{"formula": "the (201)[010] symmetric tilt grain boundary in C11b MoSi2", "xc": "GGA-PBEsol", "remark": "not checked against measurements", "EGB [J/m²]": 2.104}
{"formula": "Σ3 (110) twist grain boundary in rock-salt TiN", "xc": "r²SCAN", "remark": "not checked against measurements", "EGB [J/m²]": 2.566, "ΔV/A [Å]": 0.82}
{"formula": "the Σ73 (981)[-111] symmetric tilt grain boundary in fcc Ir", "xc": "RPBE", "remark": "the same calculation in r2SCAN missed its lab check; a lower structure may exist", "EGB [J/m²]": 1.401}
{"formula": "Σ99 (771)/[11̄0] symmetrical tilt grain boundary in face-centered cubic silver", "xc": "GGA-PBEsol", "remark": "the same calculation in r2SCAN missed its lab check; a lower structure may exist; may depend on the cell's size", "EGB [J/m²]": 0.433}
{"formula": "the Σ27 (115)[1-10] symmetric tilt grain boundary in diamond-cubic Ge", "xc": "GGA-PBEsol", "remark": "not checked against measurements", "EGB [J/m²]": 0.363}
{"formula": "(211) twin boundary in rutile SnO2", "xc": "GGA-PBEsol", "remark": "not checked against measurements", "EGB [J/m²]": 0.852}
{"formula": "the (21-31) twin boundary in WC-type MoP", "xc": "r²SCAN", "remark": "not checked against measurements", "EGB [J/m²]": 1.571, "ΔV/A [Å]": 0.29}
{"formula": "64° asymmetrical (7 5̄ 10)//(3 1̄ 22) boundary in C11b-structured WSi₂", "xc": "GGA-PBEsol", "remark": "not checked against measurements; a lower structure may exist", "EGB [J/m²]": 2.4}
{"formula": "Σ89 (850)[001] symmetric tilt grain boundary in fcc Rh", "xc": "GGA-PBEsol", "remark": "the same calculation in r2SCAN missed its lab check", "EGB [J/m²]": 1.766}
{"formula": "(1̄12) twin boundary of monoclinic ZrO₂", "xc": "HSE", "remark": "not checked against measurements; a lower structure may exist; may depend on the cell's size", "EGB [J/m²]": 1.287}
{"formula": "asymmetric 50.1° grain boundary (2 -3 0)/(-2 8 -7) (Σ39) in CsCl-type RuAl", "xc": "RPBE", "remark": "not checked against measurements", "EGB [J/m²]": 1.56}
{"formula": "the (40-41) twin boundary in WC-type TaN", "xc": "r²SCAN", "remark": "not checked against measurements; a lower structure may exist", "EGB [J/m²]": 2.756, "ΔV/A [Å]": 0.56}
{"formula": "Σ9 (110)/(-7-78)[1-10] asymmetric tilt grain boundary in bcc Mo", "xc": "RPBE", "remark": "the same calculation in r2SCAN missed its lab check", "EGB [J/m²]": 2.028}
{"formula": "Σ9 (110)/(-7-78)[1-10] asymmetric tilt grain boundary in bcc Ta", "xc": "RPBE", "remark": "the same calculation in r2SCAN missed its lab check; may depend on the cell's size", "EGB [J/m²]": 1.280}
{"formula": "Σ51 (551)[1-10] symmetric tilt grain boundary in rock-salt TaC", "xc": "GGA-PBEsol", "remark": "not checked against measurements", "EGB [J/m²]": 1.950}
{"formula": "Σ11 (113)[1-10] symmetric tilt grain boundary in CsCl-type IrAl", "xc": "RPBE", "remark": "not checked against measurements", "EGB [J/m²]": 1.235}
{"formula": "the Σ61 (954)[-111] symmetric tilt grain boundary in fcc Al", "xc": "RPBE", "remark": "the same calculation in r2SCAN missed its lab check", "EGB [J/m²]": 0.466}
{"formula": "W (bcc) Sigma 13 (320)[001] STGB", "xc": "RPBE", "remark": "the same calculation in r2SCAN missed its lab check", "EGB [J/m²]": 2.276}
{"formula": "Σ15 (5-12)[11-2] symmetric tilt grain boundary in fluorite CoSi2", "xc": "RPBE", "remark": "not checked against measurements; may include another fault beside the boundary; a lower structure may exist", "EGB [J/m²]": 1.176}
{"formula": "symmetrical tilt grain boundary (112̄7)[11̄00] in hcp titanium", "xc": "GGA-PBEsol", "remark": "the same calculation in r2SCAN missed its lab check; a lower structure may exist; may depend on the cell's size; the boundary is a wide layer", "EGB [J/m²]": 0.728}
{"formula": "asymmetric 27.8° grain boundary (2 -8 7)/(-10 4 1) (Σ13) in CsCl-type NiAl", "xc": "GGA-PBEsol", "remark": "not checked against measurements", "EGB [J/m²]": 1.26}
{"formula": "Σ59 (7-13)[11-2] symmetric tilt grain boundary in diamond-cubic C", "xc": "GGA-PBEsol", "remark": "not checked against measurements", "EGB [J/m²]": 4.377}
{"formula": "the (40-43) twin boundary in WC-type WC", "xc": "RPBE", "remark": "not checked against measurements", "EGB [J/m²]": 3.348}
{"formula": "(012) twin boundary of NiSi in its MnP-type structure", "xc": "RPBE", "remark": "not checked against measurements", "EGB [J/m²]": 0.812}